Calculated properties

compound  case  theory  remark  result
hydroxylated monoclinic HfO2(-111) surface (2.3 terminal OH/nm², 2.3 bridging OH/nm²)  C atom (bonded to 3 F and C; one of 2 alike) of intact adsorbed hexafluoroacetylacetone (enol), coverage 0.76 per nm²  PBEsol ΔSCF on r2SCAN+rVV10 geometries  not checked against measurements; at best metastable, as a reacted form is lower; a bond of the surface opens  C 1s core-level shift relative to C bonded to 3 F and C in gas-phase Hhfac, averaged over 2 such atoms -1.42 eV
α-cristobalite SiO2(101) with 4.9 single silanols per nm²  C atom (in C9H24HfN3; bonded to 3 H and N; one of 3 alike) of the adsorbed product of the step O-H* + Hf(NEtMe)4 → O-Hf(NEtMe)3* + HNEtMe, coverage 0.61 per nm²  r2SCAN ΔSCF on r2SCAN+rVV10 geometries  not checked against measurements; the product may have lower forms  core-level C 1s binding-energy shift relative to C bonded to 3 H and N in gaseous Hf(NEtMe)4, a mean over 4 such atoms -0.24 eV; initial-state component of the C 1s core-level shift (CLS) with respect to C bonded to 3 H and N in the free Hf(NEtMe)4 molecule, averaged over the 4 such atoms 0.34 eV; relaxation part of the C 1s core-level binding-energy shift relative to C with 3 H and N neighbors in isolated gas-phase tetrakis(ethylmethylamino)hafnium, averaged over 4 such atoms -0.58 eV
a-InGaZnO4 with OH coverage of 6.9 nm⁻²  C atom (in C10H31N5Ta; bonded to 3 H and N; one of 10 alike) of reacted Ta(NMe2)5 (turned into C10H31N5Ta (with H from the slab, on Ga and O)), coverage 0.86 per nm²  r2SCAN ΔSCF on r2SCAN+rVV10 geometries  not checked against measurements; one small patch, and a learned potential made the glass; the surface is metastable, as it has a lower form; other products may be lower  C 1s core-level shift referenced to C with 3 H neighbours and one N neighbour in Ta(NMe2)5 vapour -0.04 eV
adsorbate-free Ru(0001)  C atom (bonded to H, O and 2 C; C-O 1.43 Å, C-C 1.51 to 1.52 Å; one of 3 alike) of intact adsorbed Hf(OiPr)4, coverage 0.63 per nm²  PBEsol ΔSCF on r2SCAN+rVV10 geometries  not checked against measurements  core-level C 1s binding-energy shift (relative to C bonded to H, O and 2 C in gaseous Hf(OiPr)4, after adding the adsorbate-free surface's work function) -0.44 eV
hydroxylated (0001) slab of wurtzite ZnO (bridging OH: 5.6 nm⁻²)  C atom (in C6H16NSi; bonded to 3 H and C; one of 4 alike) of reacted SiH3(NiPr2) (split into C6H16NSi (on O) and H (on Zn)), coverage 0.92 per nm²  PBEsol ΔSCF on r2SCAN+rVV10 geometries  not checked against measurements; the slab has an unscreened polarization field; other products may be lower  C 1s binding energy shift relative to C bonded to 3 H and C in gas-phase SiH3(NiPr2) -1.88 eV
bare β-Ga2O3(010)  C atom (bonded to H and 2 C, and to Ga of the surface) of intact adsorbed acetylacetone (enol), coverage 0.73 per nm²  HSE06 ΔSCF on r2SCAN+rVV10 geometries  not checked against measurements; the surface is metastable, as it has a lower form; at best metastable, as a reacted form is lower; a bond of the surface opens  C 1s core-level shift (CLS) referenced to the C with H and 2 C as bonded neighbors in an isolated Hacac molecule -0.14 eV
bare Si0.5Ge0.5(100), with buckled dimers (p(2×2))  C atom (bonded to 3 H and Si; one of 3 alike) of intact adsorbed SiHMe3, coverage 0.82 per nm²  HSE06 ΔSCF on r2SCAN+rVV10 geometries  not checked against measurements; one random arrangement of the alloy  core-level C 1s binding-energy shift (relative to C bonded to 3 H and Si in gaseous SiHMe3) -0.48 eV
bare GaAs(110)  C atom (bonded to 2 H, C and Ga; C-C 1.53 Å, C-Ga 2.06 Å) of intact adsorbed GaEt3, coverage 0.74 per nm²  HSE06 ΔSCF on r2SCAN+rVV10 geometries  not checked against measurements; at best metastable, as a reacted form is lower  C 1s core-level shift vs. C bonded to 2 H, C and Ga in gas-phase GaEt3 -1.15 eV
AlN(0001) slab with three F adatoms per four first-layer Al atoms  C atom (in C3H9Si; bonded to 3 H and Si; one of 3 alike) of reacted SiMe3Cl (split into C3H9Si (on F) and Cl (on Al)), coverage 1.00 per nm²  PBEsol ΔSCF on r2SCAN+rVV10 geometries  not checked against measurements; the slab has an unscreened polarization field; other products may be lower  ΔE_B(C 1s) relative to C bound to one Si and 3 H in gaseous (CH3)3SiCl -0.78 eV
bare β-Si3N4 (10-10) surface  C atom (in a molecule with no bond to the surface; bonded to 3 H and Ga; C-Ga 1.88 Å) of intact adsorbed GaMe3, coverage 0.76 per nm²  r2SCAN ΔSCF on r2SCAN+rVV10 geometries  not checked against measurements; partly dissociated, with a bond stretched by over 18%; at best metastable, as a reacted form is lower; less sure, as electrons probably drifted into a level that the hole pulls down  chemical shift ΔE_b of the C 1s core level relative to C with 3 H and one Ga as bonded neighbours in an isolated Ga(CH3)3 molecule 0.85 eV; ΔE_FS for C 1s relative to C bonded to 3 H and Ga in gaseous GaMe3 -1.57 eV
pristine (-111) facet of m-ZrO2  C atom (bonded to H, 2 C and Mg; one of 3 alike) of intact adsorbed MgCp2, coverage 0.75 per nm²  PBEsol ΔSCF on r2SCAN+rVV10 geometries  not checked against measurements; partly dissociated, with a bond stretched by over 18%  C 1s XPS chemical shift vs. C bonded to H, 2 C and Mg in gaseous Cp2Mg -0.83 eV
nitrided SiO2/4H-SiC (polar faces)  C atom (bonded to 2 H at 1.08 to 1.10 Å and 2 Si at 1.94 to 1.98 Å; bonded to the added H; 0.7 Å into the amorphous SiO2 from the interface at the Si face (0001) of 4H-SiC) at interstitial H (charge 0; spin moment 1 μB; 1.1 Å into the amorphous SiO2 from the interface at the Si face (0001) of 4H-SiC) in a stack  PBEsol ΔSCF on HSE06 geometries  atoms' shifts narrowly missed their lab check; one small model of the interface; the mean of any spin-split line  E_B(C 1s, with defect) − E_B(C 1s, same atom without defect) -0.36 eV